Calculated properties

When Tl2ThI4Br2 (C2/m) is calculated with r2SCAN+rVV10, the quadrupole coupling size (Br) is 19.6 MHz and the highest NQR line (Br) is 9.99 MHz.
We ran r2SCAN on ThFePN (P4/nmm) and found that its sizes of spin moments (with spin-orbit coupling, Fe) is 2.60 μB.
When Sr$_2$CeS$_4$ (Pbam) is calculated with r2SCAN+rVV10, the formation energy is -2.3 eV per atom.
We ran r2SCAN on Ti$_2$W$_2$C$_3$ (C2/m) and found that its bulk modulus is 262 GPa.
We ran GW (G₀W₀@r2SCAN) on BiCdSe2I (C2/m) and found that its computed least direct gap is 2.18 eV, its quasiparticle weight at valence top is 0.76, its quasiparticle weight at conduction bottom is 0.79, its computed band gap with spin-orbit coupling is 1.72 eV and its computed least direct gap with spin-orbit coupling is 1.77 eV.
When La$_5$YCo$_3$ (C2/m) is calculated with r2SCAN, the electrons per atom (filled shells, Co 3d) is 8.0 and the band centre from the Fermi level (filled shells, Co 3d) is -1.66 eV.
We ran r2SCAN+SOC on Sr$_2$LaF$_7$ (R3m) and found that its valence spin splitting is 4 meV and its conduction spin splitting is 48 meV.
When SrLaIr (P2$_1$/m) is calculated with r2SCAN, the mean Bader basin volume (Sr) is 25.8 Å³, the mean Bader basin volume (La) is 26.9 Å³ and the mean Bader basin volume (Ir) is 43.7 Å³.
We ran r2SCAN on PtRhSbO6 (P-31c) and found that its computed band gap is 0.8 eV.
We ran r2SCAN+rVV10 on Pd3VSe4 (P-43m) and found that its field gradient Vzz (V) is 0.00 ×10²¹ V/m², its field gradient Vzz (Se) is -16.6 ×10²¹ V/m² and its field gradient's asymmetry (Se) is 0.00.
When Y$_2$Co$_2$O$_7$ (R$\bar{3}$) is calculated with r2SCAN+U, the mean Bader charge (Y) is 2.24 e, the mean Bader charge (Co) is 1.71 e and the mean Bader charge (O) is -1.13 e.
We ran r2SCAN+U shifted to the HSE06 gap on PbMnTeO$_6$ (P312) and found that its refractive index at 589 nm (across c) is 2.35 and its refractive index at 589 nm (along c) is 2.29.
We ran r2SCAN+U on V$_2$Si$_2$O$_7$ (P$\bar{1}$) and found that its mean electron effective mass is 26.00 electron masses.
When Zr$_2$CrRh (P4/mmm) is calculated with r2SCAN, the wavelength (dip in reflectance) is 410 nm and the reflectance (dip in reflectance) is 47 %.
When CuN$_4$S$_4$Cl$_2$ (Pnma) is calculated with r2SCAN+rVV10, the electrons per atom (filled shells, Cu 3d) is 9.3, the band centre from the valence band top (filled shells, Cu 3d) is -2.14 eV, the electrons per atom (filled shells, N 2p) is 3.8, the band centre from the valence band top (filled shells, N 2p) is -3.55 eV, the electrons per atom (filled shells, S 3p) is 3.1 and the band centre from the valence band top (filled shells, S 3p) is -4.50 eV.
We ran r2SCAN on In$_5$Ga$_4$ (C2/m) and found that its absorption of a small sphere in water (400 to 700 nm) is 4.4 μm²/μm³ and its absorption of a small sphere in water (700 to 1350 nm) is 1.3 μm²/μm³.
When LiYPt$_2$Ge$_2$ (P$\bar{3}$m1) is calculated with r2SCAN, the plasma frequency is 5.84 eV, the rms Fermi velocity is 6.84 ×10⁵ m/s, the resistivity times mean free path is 10.9 ×10⁻¹⁶ Ω m², the lowest plasma frequency is 4.27 eV, the highest plasma frequency is 6.48 eV and the resistivity times mean free path along best axis is 9.54 ×10⁻¹⁶ Ω m².
We ran HSE06 on KPdCl$_2$F (P4/mmm) and found that its computed least direct gap is 2.41 eV.
We ran r2SCAN on CeMg2TiN4 (Pmn21) and found that its mean electron effective mass is 10.00 electron masses.
When cadmium disulfate (P2$_1$/c) is calculated with r2SCAN, the mean electron effective mass is 0.67 electron masses.
We ran r2SCAN on Al$_2$Te$_2$O$_7$ (C2/c) and found that its electron mass (at 13° from the normal to the ab plane) is 0.85 m_e, its electron mass (along b) is 1.2 m_e and its electron mass (at 13° from a) is 3.4 m_e.
We ran r2SCAN+rVV10 on C$_{30}$H$_{30}$CoF$_6$N$_6$O$_2$ (P$\bar{1}$) and found that its electrons per atom (filled shells, C 2p) is 2.5, its band centre from the valence band top (filled shells, C 2p) is -6.20 eV, its electrons per atom (filled shells, O 2p) is 4.7, its band centre from the valence band top (filled shells, O 2p) is -4.80 eV, its electrons per atom (filled shells, F 2p) is 5.0 and its band centre from the valence band top (filled shells, F 2p) is -7.59 eV.
We ran r2SCAN on TaVIrPt (Pmmm) and found that its absorption of a small sphere in water (400 to 700 nm) is 9.3 μm²/μm³ and its absorption of a small sphere in water (700 to 1350 nm) is 4.5 μm²/μm³.
We ran HSE06 on TlZnInCl$_4$ (P2$_1$/m) and found that its computed least direct gap is 3.98 eV, its computed band gap with spin-orbit coupling is 3.67 eV and its computed least direct gap with spin-orbit coupling is 3.76 eV.